Simulation summary

[GGA-PBE] SrCaTi2O6 (space group I-42m) (remark: doubtful): mean electron mass = 0.84 m_e
[GGA-PBE] GeSiN2O (space group P2_1): mean electron mass = 0.42 m_e
[LDA] Hg11Ga4P4Cl16 (space group C2/m), +1% uniaxial strain along [001]: mean electron mass = 0.46 m_e
[revPBE] LaYAl2O6 (space group R32), -1% equibiaxial strain in (0001): mean electron mass = 1.22 m_e
[LDA] ilmenite-type KSbO3, +4.5% shear deformation between [0001] and [11-20]: mean electron mass = 0.43 m_e
[GGA-PBEsol] AlNbO4 (space group P-4m2) (remark: doubtful): mean electron mass = 0.70 m_e
[LDA] WS3 (space group Cmce): mean electron mass = 0.36 m_e
[rev-vdW-DF2] AgPS3 (space group C2/m): mean electron mass = 1.38 m_e